DFT results

r²SCAN gives neutral interstitial H in Ta₃W₂ [I4/mmm] (25-atom simulation cell, W-rich chemical potentials) an E_form of -0.39 eV.
r2SCAN+D3(BJ) predicts that Nb at the W position (next to 3 S and 3 Te) in ordered TaWS₃.₅Te₀.₅ [P3m1] (1 out of 8) (remark: doubtful: the cells may differ in a second way, such as a distortion that only some of them made, so their differences needn't come from the stated change) has a near-Fermi-level density of states (DOS, window half-width ≈ 0.4 eV) of 0.452 states/eV per atom.
AM05+SOC gives Zr₃Ag [Pm3̄n] a near-Fermi-level density of states (DOS, window half-width ≈ 0.4 eV) of 1.173 states/eV per atom.
PBEsol gives a Ti₃C₂N(010) slab [Immm] (8.5 Å thick film) a near-Fermi-level density of states (DOS, window half-width ≈ 0.2 eV) of 0.220 states/eV per atom.
r2SCAN+rVV10 predicts that an Ir₂PtNiAl₄(110) slab [P4mm] (6.2 Å thick film) has a specific surface energy of 2.12 J m⁻².
HSE06 predicts that a La₂NBi(100) slab [P4/nmm] (9.5 Å thick film) (remark: doubtful: this k-mesh is coarse for a metal) has a valence band maximum below the vacuum level of 3.13 eV.
mBEEF predicts that La₂Zn₂Al₃ [Cmcm] has a near-Fermi-level density of states (DOS, window half-width ≈ 0.4 eV) of 0.521 states/eV per atom.
r2SCAN-L gives Hg substituting for In (site 1 of 2) in Ti2In5 [P4/mbm] (1 in 20) a near-Fermi-level density of states (DOS, window half-width ≈ 0.4 eV) of 0.703 states/eV per atom.
B3PW91 gives a neutral vacant N site (site 4 of 8) in ordered In₀.₇₅Ga₀.₁₂₅Al₀.₁₂₅N [Cm] (simulation box of 32 atoms) (remark: doubtful) a net spin magnetisation per cell of 0.000 μB and a largest local magnetic moment (spin contribution) of 0.000 μB.
mBEEF gives ScWF₆ [Fm3̄m] a near-Fermi-level density of states (DOS, window half-width ≈ 0.4 eV) of 0.949 states/eV per atom.
PET-MAD-S 1.6 (machine-learned potential) predicts that Sc₅Ru₄Rh [P4/mmm] has a min. optical phonon freq. at Γ (imag. as negative) of 49.91 cm⁻¹.
evGW0@r2SCAN gives a neutral In-on-Al antisite in In2Ga4AlAs7 [R3m] (56-atom cell) a calculated largest gap near EF of 0.958 eV and a calculated energy gap between occupied and unoccupied states of 0.958 eV.